With DFT-PBE, we obtain for PuSnAsP (P4/nmm) a formation enthalpy of -0.52 eV/atom.
Calculations on Cr3N2 (#139) (ISPIN = 1) with DFT-PBE yield a theoretical density of 6.81 g/cc, a cohesive energy per atom of 4.90 eV/atom and a D(E_F) of 0.90 per eV per atom.
With PBEsol+DMFT at 600 K with a fixed double counting, paramagnetic, we obtain for Cr6Ni16Si7 (Fm-3m) (double counting: fixed, kelvin: 600) a calculated paramagnetic-phase band gap from dynamical mean-field theory of 0.0 eV, a max. long-lived local moment m_z (DMFT, PM phase) of 4.0 Bohr magnetons and a highest DMFT-calculated instantaneous local moment along the quantization axis of 4.13 Bohr magnetons.
With DD-r2SCANH with spin-orbit coupling, we obtain for Rb3AuSn2O3 (#164) a calculated band gap of 2.29 eV.
Calculations on Ta4Mo5 (P-3m1) with DFT-r2SCAN yield a modulus of rigidity of 98 GPa and an elastic modulus (E) of 259 GPa.
With DFT-r2SCAN, we obtain for LaFeNi4 (#194) a total magnetic moment per atom of 0.73 μB per atom.
Calculations on KLiMgTe2 (I-4m2) with DFT-r2SCAN yield a bulk elastic modulus of 20 GPa.
With DFT-PBE, we obtain for Nb2Ni3Si (P63/mmc) a theoretical density of 8.22 g/cc, an energy above the lowest-energy combination of other phases of 43 meV/atom, a cohesive energy per atom of 5.94 eV/atom and a D(E_F) of 1.55 per eV per atom.
Calculations on Li2ThO3 (#65) with DFT-r2SCAN yield a formation enthalpy of -2.96 eV/atom.
With DFT-r2SCAN, we obtain for Sr2NiN2 (#139) a site magnetic moment (max.) of 1.06 Bohr magnetons and a saturation magnetization of 0.00 T.
With DFT-r2SCAN, we obtain for K2OsTaO6 (#225) a theoretical density of 7.39 g/cc and a cohesive energy per atom of 5.68 eV/atom.
With r2SCAN+U, we obtain for BaMnTc2O6 (#105) a formation enthalpy of -2.10 eV/atom.
Calculations on manganese(II) metaphosphate (#121) with DFT-r2SCAN yield a formation enthalpy of -2.26 eV/atom.
With r2SCAN+U, we obtain for FeAlSb2O8 (#10) a formation enthalpy of -2.04 eV/atom.
Calculations on Ti2ReB2 (#127) with DFT-r2SCAN yield a bulk elastic modulus of 263 GPa.
Calculations on HfWC2 (P63/mmc) with DFT-PBE yield an energy above the lowest-energy combination of other phases of 10 meV/atom.